When MgAl3ZrN5 (R3m) is calculated with r2SCAN, the formation energy is -1.55 eV atom⁻¹.
We ran r2SCAN on half-Heusler NbCoSb (F-43m) and found that its formation energy is -0.20 eV atom⁻¹.
We ran r2SCAN on MnCoP4 (P21212) and found that its formation energy is -0.43 eV atom⁻¹.
We ran r2SCAN on Tl6Ti2O6S (C2/m, No. 12) and found that its formation energy is -1.73 eV atom⁻¹.
We ran r²SCAN+rVV10 on MgRhBi (Pnma, No. 62) and found that its formation energy is -0.24 eV atom⁻¹.
When ScTaO4 (C2/m, No. 12) is calculated with r²SCAN0, the formation energy is -3.52 eV atom⁻¹.
When ordered Ge0.5Si0.5O2 (I-4, No. 82) is calculated with r²SCAN0, the formation energy is -2.43 eV atom⁻¹.
When NiRh3Be16Al4 (P-43m, No. 215) is calculated with r2SCAN, the formation energy is -0.50 eV atom⁻¹.
We ran r²SCAN+rVV10 on K2NaGaH2F4 (I4/mmm) and found that its formation energy is -2.20 eV atom⁻¹.
When MgSc2O4 (I-42d, No. 122) (without spin polarization) is calculated with r²SCAN+U, the formation energy is -3.55 eV atom⁻¹.
We ran r2SCAN on LaIrB (P42/mmc, No. 131) and found that its formation energy is -0.38 eV atom⁻¹.
We ran r2SCAN on Er2Cu2In (P4/mbm, No. 127) and found that its formation energy is -0.46 eV atom⁻¹.